SbTiNbO6 (P-1), N substituting for O (site 4 of 6), 4.17% N; PBEsol; net spin magnetisation per cell 1.001 μB; maximum local spin moment 0.490 μB
HfTi2V2N5(0 0 1) slab (Immm), slab thickness = 22.4 Å; PBE; electronic density of states near the Fermi level (within about 0.2 eV) 0.620 states/eV per atom